Computed values

HSE06 + one-dimensional multiphonon theory gives a v_O-Si_Hf pair in m-hafnium oxide (at the O site with 3 Hf neighbors (average distance 2.08 Å), spin moment 1 μB in the +1 charge state and 0 μB in the 0 charge state, with the 0 charge state in a metastable structure) (remark: one charge is never the lowest (negative U); near or past the s-wave limit, so it only shows fast capture; such values missed their lab check badly, and real capture can be far faster) a direct MPE electron capture cross section at 300 K (initial charge +1) of 8e-13 cm², a direct MPE electron capture cross section at 150 K (initial charge +1) of 1.7e-12 cm², a direct MPE electron capture cross section at 450 K (initial charge +1) of 4.8e-13 cm², a direct multiphonon rate coefficient for electron capture at T = 300 K into the defect with initial charge q = +1 of 7.5e-06 cm³/s and an Eσ for electron capture near 300 K, initial charge state q = +1 of -0.03 eV.